First-principles data

With r²SCAN+rVV10, we obtain for a surface Mo atom (bonded to 10 Mo, and to 2 O of the adsorbate; 0.1 Å above the adsorbate-free surface's top heavy atom) beside reacted SO2 (split into 2 × O (on Mo) and S (on Mo)) on adsorbate-free Mo (110) facet (at a coverage of 0.89/nm²) (remark: other products may be lower) a shortest bond length Mo-Mo of 2.69 Å, a longest bond length Mo-Mo of 3.20 Å, a shortest bond length Mo-O (to the adsorbate) of 2.04 Å and a longest bond length Mo-O (to the adsorbate) of 2.06 Å.